Crystal, Space group, System, Functional, Remark, Result
V3Cr2W7, Immm, +3.6% biaxial strain in the (100) plane, PBEsol, -, lowest optical phonon at the zone centre (negative if imaginary) 109.0 cm⁻¹
AlIn3P3Sb, Pm, +1.2% uniaxial strain along [100], PBE0, -, computed smallest direct gap 1.474 eV
Al5Ru, P2/m, -, MS2, -, density of states within about 0.2 eV of the Fermi level 0.386 states/eV per atom
AgSr2, I4/mcm, -, r2SCAN+SOC, -, density of states within about 0.2 eV of the Fermi level 0.805 states/eV per atom
MgNOSc, Pmma, -, PBEsol, -, formation energy -2.2 eV per atom
ordered Ga0.5Al0.5As, I-42d, on the lattice of GaAlP2, vdW-DF3-opt1, -, computed smallest direct gap 1.216 eV
Pb4Te4SeS, P2/m, -, rVV10, -, density of states within about 0.2 eV of the Fermi level 0.733 states/eV per atom
AuNi2W, I-4m2, -, MACE-MPA-0 (machine-learned potential), without LO-TO splitting, highest zone-center phonon frequency 228 cm⁻¹